- thermal, non-plasma ALD of copper films on Cu(111) from Cu(hfac)(cod) and H₂O₂ in sequence, doses: 10 Pa for 2 s then 100 Pa for 10 s, with 5 s purges, cod: 1,5-cyclooctadiene, hfac: hexafluoroacetylacetonate: a mean-field microkinetic model on rev-vdW-DF2 (worse than guessing on published processes) (remark: this model missed its lab check; the precursor already loosens a ligand as it lands; the model has no sink for the precursor's carbon, so any that stays limits growth; saturation is unsure, as dense layers rebuild the surface; rests on which adsorbates are assumed to crowd each other; the precursor may go on decomposing, so the real window may end far lower; the film may be impure) lower limit of the ALD temperature window (scanned from 50 to 400 °C) 225 °C